Relaxed structures from a DFT study of Al(CH3)3 adsorbed on Al/Ni-terminated NiAl(110) precovered with 2.4 dmap per nm²

They can include metastable forms and reference structures, such as a clean host or a free molecule. Learned potentials proposed many of the starting structures, and made any amorphous part.

A slab (Al57C23H57N4Ni56O4), relaxed in rev-vdW-DF2 with the first 56 atoms held:
201
Lattice="14.112 0 0 -4.704 11.6418 0 0 0 27.5" pbc="T T F"
Ni 0 0 6
Ni 7.056 0 6
Al 4.704 0.832 6
Al 11.76 0.832 6
Ni 2.352 1.663 6
Ni 9.408 1.663 6
Al 0 2.495 6
Al 7.056 2.495 6
Ni 4.704 3.326 6
Ni 11.76 3.326 6
Al 2.352 4.158 6
Al 9.408 4.158 6
Ni 0 4.989 6
Ni 7.056 4.989 6
Al -2.352 5.821 6
Al 4.704 5.821 6
Ni 2.352 6.652 6
Ni 9.408 6.652 6
Al 0 7.484 6
Al 7.056 7.484 6
Ni -2.352 8.316 6
Ni 4.704 8.316 6
Al 2.352 9.147 6
Al 9.408 9.147 6
Ni 0 9.979 6
Ni 7.056 9.979 6
Al -2.352 10.81 6
Al 4.704 10.81 6
Ni 3.528 0 8.037
Ni 10.584 0 8.037
Al 1.176 0.832 8.037
Al 8.232 0.832 8.037
Ni 5.88 1.663 8.037
Ni 12.936 1.663 8.037
Al 3.528 2.495 8.037
Al 10.584 2.495 8.037
Ni 1.176 3.326 8.037
Ni 8.232 3.326 8.037
Al -1.176 4.158 8.037
Al 5.88 4.158 8.037
Ni 3.528 4.989 8.037
Ni 10.584 4.989 8.037
Al 1.176 5.821 8.037
Al 8.232 5.821 8.037
Ni -1.176 6.652 8.037
Ni 5.88 6.652 8.037
Al 3.528 7.484 8.037
Al 10.584 7.484 8.037
Ni 1.176 8.316 8.037
Ni 8.232 8.316 8.037
Al -1.176 9.147 8.037
Al 5.88 9.147 8.037
Ni -3.528 9.979 8.037
Ni 3.528 9.979 8.037
Al 1.176 10.81 8.037
Al 8.232 10.81 8.037
Al 4.713 0.833 10.047
Al 11.787 0.846 10.006
Ni 9.412 1.644 10.03
Al 0.011 2.494 10.042
Al 7.062 2.504 10.049
Ni 11.762 3.327 10.014
Al 9.409 4.163 10.044
Al 4.7 5.807 10.04
Al 11.741 5.809 10.033
Ni 2.312 6.64 10.049
Ni 9.395 6.647 10.035
Al 7.066 7.475 10.037
Al 9.398 9.147 10.038
Ni 7.033 9.98 10.042
Al -2.365 10.834 10.048
Ni 0.017 0.008 10.067
Ni 7.098 0.009 10.06
Ni 2.366 1.668 10.117
Ni 4.686 3.311 10.068
Al 2.34 4.146 10.054
Ni 0.006 5.009 10.063
Al -0.005 7.486 10.081
Ni -2.331 8.326 10.073
Ni 4.709 8.339 10.094
Al 2.359 9.15 10.078
Ni -0.017 9.96 10.085
Al 4.701 10.804 10.095
Ni 7.07 4.997 10.164
Ni 10.662 0.107 11.902
Ni 5.892 1.709 11.949
Ni 8.289 3.298 11.932
Ni 3.522 4.919 11.946
Ni -1.245 6.546 11.938
Ni 5.878 6.692 11.905
Ni 3.513 0.041 11.958
Ni 12.958 1.663 11.951
Ni 1.17 3.28 11.965
Ni 10.538 4.988 11.982
Ni 1.257 8.272 11.999
Ni 8.215 8.277 11.964
Ni -3.562 9.991 11.959
Ni 3.496 10.004 12.041
Al 10.61 2.527 12.138
Al -1.19 4.119 12.121
Al 3.516 7.387 12.104
Al 10.56 7.482 12.077
Al 8.214 10.787 12.115
Al 1.174 10.87 12.091
Al -1.269 9.267 12.189
Al 5.89 4.162 12.268
Al 5.934 9.117 12.252
Al 8.237 0.858 12.374
Al 1.178 5.735 12.382
Al 1.148 0.81 12.451
Al 3.533 2.477 12.613
Al 8.286 5.852 12.639
O -0.342 8.29 13.426
O 6.904 4.976 13.71
O 4.835 9.434 13.695
H 5.744 11.19 14.281
O 3.47 2.53 14.401
H 12.863 0.26 14.723
N 8.232 0.704 14.694
N 0.928 5.948 14.704
H 8.816 8.406 14.715
H 9.841 10.269 14.671
C 5.118 10.381 14.725
H 6.132 0.421 14.77
H 13.265 1.982 14.816
H 6.652 2.108 14.763
H 9.002 2.642 14.751
H 2.261 4.294 14.819
H -1.167 5.652 14.78
H 10.461 7.741 14.797
H 1.844 7.82 14.803
C -0.248 8.206 14.841
N 0.818 0.676 14.91
H -0.187 4.176 14.87
H 10.768 5.359 14.929
H 3.01 5.89 14.888
H 2.991 10.328 14.905
H 10.23 1.385 14.961
N 8.908 6.326 14.994
H 3.506 0.599 15.125
C 6.815 5.011 15.146
H -0.748 10.3 15.088
H -2.601 10.65 15.107
C 13.523 0.989 15.213
C 6.893 1.111 15.157
C 9.204 1.672 15.226
H 4.773 4.28 15.194
C -0.25 5.222 15.204
C 2.146 5.306 15.223
C 0.938 7.335 15.211
C 9.449 7.665 15.226
H -1.194 7.761 15.211
C 3.81 10.991 15.227
H 4.957 6.058 15.264
H 7.015 7.122 15.299
H 0.97 9.94 15.294
C -3.644 10.922 15.293
C 3.168 1.615 15.419
H 9.421 4.326 15.428
H 6.854 9.319 15.443
H 7.28 4.085 15.538
C 9.844 5.329 15.525
C -0.045 9.567 15.498
H 1.278 2.604 15.582
C 5.377 5.101 15.606
C 7.584 6.233 15.614
C 1.66 1.583 15.722
C 5.908 9.713 15.842
H 13.35 0.959 16.31
H 6.867 1.117 16.265
H 9.111 1.754 16.328
H -0.289 5.257 16.311
H 2.125 5.281 16.333
H 1.026 7.308 16.318
H 9.5 7.883 16.313
H 5.338 8.876 16.278
H 3.797 11.049 16.335
H -3.886 10.772 16.369
H 4.952 2.205 16.509
H 10.07 5.526 16.593
H -0.183 9.499 16.589
H 6.143 10.434 16.643
C 3.889 2.026 16.707
H 5.324 5.059 16.707
H 7.657 6.241 16.724
H 1.502 1.315 16.789
H 3.46 2.962 17.102
H -2.065 7.316 17.239
H 3.796 1.252 17.483
H 8.429 9.616 18.131
C -2.2 7.415 18.33
H -1.43 10.835 18.425
H 11.425 6.486 18.668
H -1.19 7.45 18.769
H 8.475 7.973 18.801
Al -3.247 9.029 18.751
C 8.903 8.982 18.9
C -2.273 10.694 19.121
H -2.901 11.597 19.078
H 8.579 9.389 19.873
H -1.831 10.656 20.133

A slab (Al57C23H57N4Ni56O4), relaxed in rev-vdW-DF2 with the first 56 atoms held:
201
Lattice="14.112 0 0 -4.704 11.6418 0 0 0 27.5" pbc="T T F"
Ni 0 0 6
Ni 7.056 0 6
Al 4.704 0.832 6
Al 11.76 0.832 6
Ni 2.352 1.663 6
Ni 9.408 1.663 6
Al 0 2.495 6
Al 7.056 2.495 6
Ni 4.704 3.326 6
Ni 11.76 3.326 6
Al 2.352 4.158 6
Al 9.408 4.158 6
Ni 0 4.989 6
Ni 7.056 4.989 6
Al -2.352 5.821 6
Al 4.704 5.821 6
Ni 2.352 6.652 6
Ni 9.408 6.652 6
Al 0 7.484 6
Al 7.056 7.484 6
Ni -2.352 8.316 6
Ni 4.704 8.316 6
Al 2.352 9.147 6
Al 9.408 9.147 6
Ni 0 9.979 6
Ni 7.056 9.979 6
Al -2.352 10.81 6
Al 4.704 10.81 6
Ni 3.528 0 8.037
Ni 10.584 0 8.037
Al 1.176 0.832 8.037
Al 8.232 0.832 8.037
Ni 5.88 1.663 8.037
Ni 12.936 1.663 8.037
Al 3.528 2.495 8.037
Al 10.584 2.495 8.037
Ni 1.176 3.326 8.037
Ni 8.232 3.326 8.037
Al -1.176 4.158 8.037
Al 5.88 4.158 8.037
Ni 3.528 4.989 8.037
Ni 10.584 4.989 8.037
Al 1.176 5.821 8.037
Al 8.232 5.821 8.037
Ni -1.176 6.652 8.037
Ni 5.88 6.652 8.037
Al 3.528 7.484 8.037
Al 10.584 7.484 8.037
Ni 1.176 8.316 8.037
Ni 8.232 8.316 8.037
Al -1.176 9.147 8.037
Al 5.88 9.147 8.037
Ni -3.528 9.979 8.037
Ni 3.528 9.979 8.037
Al 1.176 10.81 8.037
Al 8.232 10.81 8.037
Al 4.711 0.834 10.05
Al 11.787 0.848 10.004
Ni 9.412 1.647 10.027
Al 0.011 2.497 10.042
Ni 11.762 3.33 10.014
Al 9.408 4.166 10.044
Al 4.7 5.808 10.038
Al 11.743 5.812 10.038
Ni 2.311 6.639 10.049
Ni 9.394 6.648 10.036
Al 7.065 7.476 10.036
Al 9.397 9.148 10.037
Ni 7.031 9.982 10.039
Al -2.366 10.835 10.047
Ni 0.018 0.011 10.068
Ni 7.095 0.009 10.061
Ni 2.365 1.668 10.116
Al 7.062 2.506 10.051
Ni 4.687 3.312 10.069
Al 2.341 4.146 10.055
Ni 0.007 5.01 10.066
Al -0.007 7.487 10.08
Ni -2.331 8.327 10.075
Ni 4.707 8.341 10.091
Al 2.357 9.152 10.077
Ni -0.019 9.961 10.085
Al 4.7 10.806 10.092
Ni 7.069 4.999 10.166
Ni 10.662 0.111 11.898
Ni 12.956 1.668 11.948
Ni 8.29 3.307 11.935
Ni 3.527 4.921 11.945
Ni -1.239 6.55 11.947
Ni 5.875 6.694 11.902
Ni 3.504 0.044 11.96
Ni 5.891 1.714 11.951
Ni 1.172 3.279 11.968
Ni 10.533 4.993 11.985
Ni 1.254 8.278 11.995
Ni 8.212 8.281 11.962
Ni -3.562 9.993 11.956
Ni 3.49 10.016 12.039
Al 10.609 2.531 12.136
Al -1.19 4.123 12.126
Al 3.515 7.392 12.097
Al 10.558 7.486 12.077
Al 8.211 10.788 12.109
Al 1.169 10.875 12.095
Al 5.931 9.119 12.241
Al -1.268 9.271 12.192
Al 8.238 0.866 12.35
Al 5.892 4.168 12.279
Al 1.185 5.735 12.382
Al 1.139 0.811 12.473
Al 3.533 2.483 12.62
Al 8.28 5.862 12.644
O -0.36 8.267 13.425
O 6.911 4.976 13.722
O 4.815 9.441 13.674
H 5.762 11.16 14.303
O 3.502 2.518 14.413
H 12.832 0.274 14.686
N 8.255 0.706 14.706
N 0.988 5.959 14.691
H 8.753 8.434 14.744
H 9.785 10.272 14.673
C 5.113 10.359 14.726
H 6.155 0.447 14.796
H 13.246 1.994 14.786
H 6.692 2.129 14.774
H 9.06 2.636 14.758
H 2.351 4.326 14.816
H -1.1 5.627 14.814
H 3.078 5.936 14.834
H 10.418 7.822 14.796
H 1.864 7.853 14.761
C -0.237 8.192 14.84
N 0.791 0.675 14.867
H -0.094 4.169 14.881
H 10.808 5.462 14.896
H 2.986 10.339 14.922
H 10.267 1.35 14.966
N 8.914 6.355 14.995
H 3.451 0.561 15.053
H -0.801 10.267 15.109
H -2.646 10.634 15.064
C 13.498 0.998 15.177
C 6.925 1.132 15.174
C 9.243 1.656 15.22
H 4.858 4.157 15.249
C 6.873 4.965 15.161
C -0.166 5.213 15.216
C 2.228 5.347 15.199
C 0.977 7.35 15.189
H -1.165 7.73 15.234
C 9.415 7.709 15.238
H 0.938 9.97 15.225
C 3.818 10.988 15.236
H 6.997 7.077 15.337
C -3.68 10.924 15.273
C 3.15 1.574 15.39
H 9.512 4.372 15.408
H 4.982 5.931 15.434
H 6.81 9.232 15.424
H 1.281 2.612 15.496
H 7.395 4.053 15.508
C 9.893 5.393 15.504
C -0.05 9.562 15.482
C 7.604 6.208 15.634
C 1.636 1.587 15.67
C 5.454 4.971 15.687
C 5.876 9.643 15.831
H 5.278 8.812 16.241
H 13.333 0.964 16.273
H 6.906 1.147 16.282
H 9.135 1.741 16.328
H -0.18 5.244 16.323
H 2.227 5.345 16.308
H 1.088 7.33 16.294
H 9.477 7.916 16.328
H 3.815 11.046 16.345
H -3.898 10.792 16.354
H 4.941 2.037 16.536
H 11.799 3.35 16.555
H 10.126 5.593 16.57
H -0.133 9.496 16.579
H 1.45 1.349 16.74
C 3.869 1.895 16.706
H 7.694 6.208 16.742
H 6.126 10.334 16.651
H 5.457 4.854 16.784
H 3.472 2.828 17.141
H 3.729 1.085 17.439
C 11.823 3.354 17.66
H 8.344 4.046 17.904
H 12.784 2.902 17.954
H 11.838 4.412 17.966
Al 10.279 2.384 18.402
H 11.373 0.03 18.579
C 8.57 3.319 18.7
H 7.714 2.632 18.783
H 4.912 11.546 18.849
C 10.502 0.533 19.028
H 8.609 3.894 19.642
H 10.666 0.532 20.12

A slab (Al57C23H57N4Ni56O4), relaxed in rev-vdW-DF2 with the first 56 atoms held:
201
Lattice="14.112 0 0 -4.704 11.6418 0 0 0 27.5" pbc="T T F"
Ni 0 0 6
Ni 7.056 0 6
Al 4.704 0.832 6
Al 11.76 0.832 6
Ni 2.352 1.663 6
Ni 9.408 1.663 6
Al 0 2.495 6
Al 7.056 2.495 6
Ni 4.704 3.326 6
Ni 11.76 3.326 6
Al 2.352 4.158 6
Al 9.408 4.158 6
Ni 0 4.989 6
Ni 7.056 4.989 6
Al -2.352 5.821 6
Al 4.704 5.821 6
Ni 2.352 6.652 6
Ni 9.408 6.652 6
Al 0 7.484 6
Al 7.056 7.484 6
Ni -2.352 8.316 6
Ni 4.704 8.316 6
Al 2.352 9.147 6
Al 9.408 9.147 6
Ni 0 9.979 6
Ni 7.056 9.979 6
Al -2.352 10.81 6
Al 4.704 10.81 6
Ni 3.528 0 8.037
Ni 10.584 0 8.037
Al 1.176 0.832 8.037
Al 8.232 0.832 8.037
Ni 5.88 1.663 8.037
Ni 12.936 1.663 8.037
Al 3.528 2.495 8.037
Al 10.584 2.495 8.037
Ni 1.176 3.326 8.037
Ni 8.232 3.326 8.037
Al -1.176 4.158 8.037
Al 5.88 4.158 8.037
Ni 3.528 4.989 8.037
Ni 10.584 4.989 8.037
Al 1.176 5.821 8.037
Al 8.232 5.821 8.037
Ni -1.176 6.652 8.037
Ni 5.88 6.652 8.037
Al 3.528 7.484 8.037
Al 10.584 7.484 8.037
Ni 1.176 8.316 8.037
Ni 8.232 8.316 8.037
Al -1.176 9.147 8.037
Al 5.88 9.147 8.037
Ni -3.528 9.979 8.037
Ni 3.528 9.979 8.037
Al 1.176 10.81 8.037
Al 8.232 10.81 8.037
Al 4.705 0.838 10.045
Ni 9.404 1.669 10.014
Al -0.018 2.486 10.034
Al 7.048 2.494 10.044
Ni -0.032 4.999 10.02
Ni 7.03 4.967 10.047
Ni -2.355 8.314 10.041
Ni 4.699 8.3 10.018
Al 2.358 9.131 10.05
Ni 0.03 9.956 10.021
Al -2.315 10.838 10.004
Al 4.701 10.805 10.046
Ni -4.697 11.625 10.036
Ni 2.349 11.621 10.03
Al 11.753 0.845 10.051
Ni 11.767 3.348 10.064
Al 2.352 4.154 10.062
Al 9.403 4.169 10.052
Al 4.702 5.796 10.062
Al 11.746 5.824 10.057
Ni 2.362 6.64 10.07
Ni 9.414 6.687 10.088
Al 0.012 7.484 10.088
Al 7.055 7.476 10.056
Al 9.41 9.149 10.082
Ni 7.078 9.992 10.12
Ni 2.36 1.69 10.202
Ni 4.699 3.326 10.191
Ni 10.554 0.005 11.948
Ni 5.893 1.654 11.945
Ni 1.03 3.404 11.9
Ni -3.403 10.046 11.881
Ni -1.092 11.554 11.937
Ni 12.908 1.716 11.965
Ni 8.218 3.305 11.955
Ni 10.589 5.001 11.978
Ni 3.456 5.085 11.986
Ni -1.245 6.602 11.974
Ni 5.87 6.592 11.969
Ni 8.247 8.245 11.987
Ni 3.512 9.976 11.984
Al 8.226 5.795 12.108
Al 1.098 5.863 12.122
Ni 1.276 8.37 12.059
Al -1.121 9.096 12.124
Al 5.84 9.124 12.12
Al 8.235 0.837 12.153
Al 1.135 0.859 12.233
Al 10.55 2.5 12.167
Al 3.565 7.5 12.169
Al 1.196 10.825 12.209
Al 8.241 10.912 12.209
Al 3.495 2.382 12.412
Al 10.603 7.528 12.414
Al 5.945 4.116 12.648
Al -1.248 4.163 12.764
O 4.115 3.795 13.521
O 7.985 9.657 13.531
O 2.296 1.442 13.656
O -1.116 3.914 14.507
N 10.445 7.833 14.63
Al 2.311 8.965 14.551
H -2.686 9.718 14.641
H 9.526 10.31 14.732
H 5.764 2.031 14.791
H 1.784 4.499 14.801
H 10.027 5.772 14.769
H 2.847 5.934 14.774
H -2.362 6.205 14.846
H 8.363 7.535 14.753
H 4.733 7.664 14.77
C 8.652 9.642 14.806
H -3.251 11.599 14.785
C 3.91 4.064 14.943
N 6.377 4.069 14.858
H 8.465 4.325 14.866
H 7.496 5.84 14.941
H -1.645 8.309 14.918
H 2.884 11.498 14.882
C 2.003 0.895 14.984
H 11.85 1.768 14.981
H 7.5 2.299 14.988
H 0.592 6.892 14.975
H 4.81 9.41 15.027
H 1.121 11.355 15.007
H 0.205 2.061 15.056
H 5.207 5.774 15.13
C -2.627 8.745 15.141
C 2.706 4.936 15.211
C 10.745 6.497 15.173
C 9.112 8.237 15.151
C 4.182 8.518 15.192
C 2.069 10.845 15.226
H -0.991 11.271 15.173
H 9.967 0.422 15.308
C 6.51 2.663 15.289
C 7.573 4.804 15.294
H 3.777 3.084 15.423
C 5.187 4.717 15.44
H 11.238 4.34 15.498
C 0.975 7.784 15.491
H 4.049 1.294 15.636
H 7.341 11.165 15.555
C 3.289 0.491 15.714
C 1.051 1.817 15.712
C 12.181 3.793 15.655
H 0.108 8.4 15.769
C 11.703 2.342 15.911
C 7.715 10.185 15.87
H 1.521 2.767 15.994
H 6.853 9.517 16.019
N 10.276 2.278 16.248
H -2.734 8.87 16.235
C 9.817 0.898 16.29
H 2.571 5.06 16.3
H 10.696 6.511 16.279
H 9.145 8.126 16.253
H 4.09 8.36 16.286
H 2.149 10.758 16.328
H 6.403 2.581 16.389
H 7.649 4.798 16.398
H 1.448 7.457 16.437
H 8.744 0.87 16.525
H 5.224 4.679 16.547
H 0.674 1.318 16.618
H -0.894 5.442 16.616
H 12.315 1.855 16.709
C -1.174 4.401 16.837
H 8.247 10.306 16.828
H -0.787 9.847 16.895
H -0.248 3.837 17.018
N 3.053 0.119 17.113
H 10.348 0.294 17.061
H 10.182 4.017 17.447
C 9.965 2.942 17.504
C -0.757 10.704 17.576
H 2.486 2.066 17.741
H 8.893 2.822 17.722
H 0.3 11.038 17.651
H -1.768 4.38 17.762
C 3.168 1.256 18.021
H 4.206 1.665 18.038
H 10.538 2.517 18.363
H -1.079 10.367 18.573
H 2.916 0.936 19.043

A slab (Al57C23H57N4Ni56O4), relaxed in rev-vdW-DF2 with the first 56 atoms held:
201
Lattice="14.112 0 0 -4.704 11.6418 0 0 0 27.5" pbc="T T F"
Ni 0 0 6
Ni 7.056 0 6
Al 4.704 0.832 6
Al 11.76 0.832 6
Ni 2.352 1.663 6
Ni 9.408 1.663 6
Al 0 2.495 6
Al 7.056 2.495 6
Ni 4.704 3.326 6
Ni 11.76 3.326 6
Al 2.352 4.158 6
Al 9.408 4.158 6
Ni 0 4.989 6
Ni 7.056 4.989 6
Al -2.352 5.821 6
Al 4.704 5.821 6
Ni 2.352 6.652 6
Ni 9.408 6.652 6
Al 0 7.484 6
Al 7.056 7.484 6
Ni -2.352 8.316 6
Ni 4.704 8.316 6
Al 2.352 9.147 6
Al 9.408 9.147 6
Ni 0 9.979 6
Ni 7.056 9.979 6
Al -2.352 10.81 6
Al 4.704 10.81 6
Ni 3.528 0 8.037
Ni 10.584 0 8.037
Al 1.176 0.832 8.037
Al 8.232 0.832 8.037
Ni 5.88 1.663 8.037
Ni 12.936 1.663 8.037
Al 3.528 2.495 8.037
Al 10.584 2.495 8.037
Ni 1.176 3.326 8.037
Ni 8.232 3.326 8.037
Al -1.176 4.158 8.037
Al 5.88 4.158 8.037
Ni 3.528 4.989 8.037
Ni 10.584 4.989 8.037
Al 1.176 5.821 8.037
Al 8.232 5.821 8.037
Ni -1.176 6.652 8.037
Ni 5.88 6.652 8.037
Al 3.528 7.484 8.037
Al 10.584 7.484 8.037
Ni 1.176 8.316 8.037
Ni 8.232 8.316 8.037
Al -1.176 9.147 8.037
Al 5.88 9.147 8.037
Ni -3.528 9.979 8.037
Ni 3.528 9.979 8.037
Al 1.176 10.81 8.037
Al 8.232 10.81 8.037
Al 4.712 0.833 10.047
Al 11.786 0.846 10.005
Ni 9.412 1.644 10.029
Al 0.011 2.495 10.042
Al 7.062 2.505 10.048
Ni 11.762 3.328 10.013
Al 9.409 4.165 10.044
Al 4.7 5.808 10.039
Al 11.742 5.811 10.035
Ni 2.311 6.64 10.048
Ni 9.396 6.648 10.036
Al 7.066 7.476 10.038
Al 9.397 9.147 10.039
Ni 7.033 9.98 10.042
Al -2.366 10.835 10.048
Ni 0.017 0.009 10.068
Ni 7.098 0.009 10.062
Ni 2.365 1.668 10.115
Ni 4.686 3.312 10.068
Al 2.34 4.146 10.054
Ni 0.007 5.01 10.064
Al -0.007 7.487 10.08
Ni -2.333 8.326 10.076
Ni 4.707 8.339 10.094
Al 2.357 9.15 10.077
Ni -0.02 9.96 10.084
Al 4.701 10.804 10.094
Ni 7.071 4.999 10.163
Ni 10.663 0.109 11.899
Ni 5.892 1.711 11.947
Ni 12.956 1.665 11.949
Ni 8.288 3.3 11.931
Ni 3.523 4.92 11.946
Ni -1.243 6.549 11.943
Ni 5.875 6.692 11.904
Ni 3.509 0.044 11.96
Ni 1.172 3.281 11.966
Ni 10.539 4.99 11.984
Ni 1.253 8.275 11.998
Ni 8.215 8.277 11.966
Ni -3.563 9.993 11.959
Ni 3.492 10.006 12.037
Al 10.61 2.529 12.136
Al -1.189 4.121 12.121
Al 3.513 7.389 12.102
Al 10.557 7.484 12.083
Al 8.213 10.787 12.115
Al 1.17 10.871 12.09
Al 5.934 9.118 12.246
Al -1.27 9.27 12.19
Al 5.893 4.166 12.268
Al 8.238 0.859 12.371
Al 1.18 5.736 12.379
Al 1.145 0.812 12.459
Al 3.534 2.482 12.61
Al 8.288 5.853 12.637
O -0.358 8.278 13.427
O 6.908 4.99 13.709
O 4.824 9.435 13.681
H 5.744 11.177 14.29
O 3.499 2.529 14.406
H 12.843 0.294 14.712
H 6.128 0.431 14.745
N 8.23 0.707 14.671
H 6.653 2.118 14.741
H 9.004 2.645 14.747
N 0.939 5.957 14.709
H 9.796 10.287 14.696
C 5.104 10.374 14.721
H 13.261 2.014 14.785
H 2.288 4.316 14.819
H -1.154 5.646 14.789
H 10.471 7.737 14.828
H 1.837 7.838 14.795
C -0.259 8.202 14.843
H 8.825 8.4 14.771
N 0.802 0.692 14.893
H 10.229 1.382 14.944
H -0.164 4.178 14.875
H 10.769 5.329 14.935
H 3.021 5.92 14.889
H 2.975 10.334 14.889
N 8.922 6.318 15.027
H 3.477 0.585 15.089
C 6.891 1.119 15.134
C 6.825 5.004 15.146
H -0.777 10.292 15.069
H -2.637 10.651 15.098
C 13.51 1.024 15.194
C 9.204 1.67 15.213
H 4.785 4.266 15.194
C -0.233 5.223 15.21
C 2.164 5.327 15.225
C 0.938 7.346 15.21
H -1.198 7.75 15.221
C 3.797 10.993 15.212
H 4.964 6.044 15.267
H 7.029 7.111 15.334
C 9.464 7.656 15.268
H 0.943 9.949 15.299
C -3.673 10.941 15.3
C 3.161 1.603 15.396
H 1.286 2.626 15.528
H 7.29 4.072 15.521
H 9.423 4.32 15.488
H 6.815 9.282 15.451
C -0.071 9.569 15.492
C 5.387 5.087 15.609
C 9.859 5.32 15.552
C 7.596 6.217 15.638
C 1.649 1.603 15.692
C 5.871 9.687 15.843
H 6.869 1.12 16.24
H 13.338 1.007 16.291
H 9.112 1.74 16.315
H -0.269 5.255 16.318
H 2.145 5.299 16.335
H 1.034 7.326 16.317
H 5.282 8.857 16.267
H 3.778 11.056 16.319
H 9.531 7.866 16.357
H -3.897 10.807 16.379
H 4.952 2.114 16.512
H 10.111 5.532 16.612
H -0.223 9.508 16.581
H 6.107 10.401 16.65
C 3.88 1.971 16.705
H 5.335 5.046 16.71
H 7.66 6.203 16.747
H 1.477 1.359 16.764
H 3.476 2.913 17.111
H 3.731 1.175 17.455
H 7.369 3.152 17.701
H 1.078 11.12 18.027
C 6.947 3.262 18.713
H 2.688 11.474 18.67
H 6.465 4.25 18.773
C 1.611 11.562 18.886
Al 5.748 1.78 19.213
H 7.809 3.283 19.405
H 1.391 10.919 19.753
H 3.637 3.069 19.987
H 3.411 1.325 20.262
C 4.147 2.143 20.295
H 4.425 2.277 21.355
